Within hybrid DFT (HSE06), HgGe2Sn2Te5 in Imm2, orthorhombic is found to have a formation energy of -0.12 eV/atom.
Within MACE-MPA-0 (machine-learned potential), In5N4Sb in R3m, rhombohedral is found to have a formation energy of 0.11 eV/atom.
MgRh2Al in P4/mmm was studied in DFT (LDA), where its formation energy equals -0.83 eV/atom.
gallium aluminum antimonide (Ga2AlSb3) in Cm, monoclinic was studied in DFT (LDA), where its formation energy equals -0.16 eV/atom.
the Co-In compound Co5In3 in Im-3m, cubic was studied in MACE-MPA-0 (machine-learned potential), where its formation energy equals 0.22 eV/atom.
Within PET-OMat-S (machine-learned potential), the Sc-Ti-Pd compound ScTiPd2 in P4/mmm, tetragonal is found to have a formation energy of -0.67 eV/atom.
Within rev-vdW-DF2, the Ba-Pt-Ga compound BaPtGa2 in R-3m, rhombohedral (remark: doubtful: it includes the strain energy of another functional's geometry) is found to have a formation energy of -0.67 eV/atom.
Ga2S2Te in I4_1md, tetragonal was studied in WC, where its formation energy equals -0.56 eV/atom.
Within r²SCAN+D4, lanthanum cadmium copper silicide (La2CdCuSi2) in P-6m2, hexagonal is found to have a formation energy of -0.60 eV/atom.
Within MACE-MPA-0+D3(BJ) (machine-learned potential), magnesium zinc sulfide (MgZn3S4) in P-43m, cubic is found to have a formation energy of -1.02 eV/atom.
Within DFT (r2SCAN), InSb2O4Br in P4/mmm, tetragonal is found to have a formation energy of -1.45 eV/atom.
Within RPA@PBEsol, TaRuNiAl in F-43m (remark: doubtful: it includes the strain energy of another functional's geometry) is found to have a formation energy of -0.47 eV/atom.
Within hybrid DFT (HSE06), Mg2PAs3 in Cmc2_1, orthorhombic is found to have a formation energy of -0.32 eV/atom.
Within LAK, the W-Ru-In compound WRu3In2 in P4/mmm, tetragonal (remark: doubtful: it includes the strain energy of another functional's geometry) is found to have a formation energy of -0.03 eV/atom.
copper indium aluminum telluride (Cu2InAlTe4) in I-4, tetragonal was studied in PET-MAD-S 1.6+D3(BJ) (machine-learned potential), where its formation energy equals -0.36 eV/atom.
In5Ga2As3Sb4 in R3m was studied in PET-MAD-S 1.6 (machine-learned potential), where its formation energy equals -0.26 eV/atom.